At the EAM (force field) level, CoTaTi (Fmmm) (+1.5% biaxial strain in the (010) plane) shows a V/N of 15.8 A^3/atom.

At the DFT-PBEsol level, CuO₈Zn₇ (P4/mmm) (+1% biaxial strain in the (110) plane) shows a DOS within ~0.4 eV of EF of 0.135 states/eV per atom, an electron spin polarization in an energy window around EF of -11.93 %, a highest spin magnetic moment among all atomic sites of 0.270 Bohr magnetons, a total energy per atom referenced to zero strain of 1.706 meV/atom and a mean biaxial stress (tension positive) of 2.806 GPa.

According to DFT-r2SCAN, LaAuO3 (Pm-3m) has a D_calc of 9.030 g/cc, a mean distance to the closest neighbouring atom of 2.238 Å, a length of lattice vector a of 4.133 Å and a mean bond length between the Au site and its 6 nearest neighbours of 2.066 Å.

According to vdW-DF-cx, α-oxygen (O) has a magnetic moment per atom of 1.00 Bohr magnetons per atom.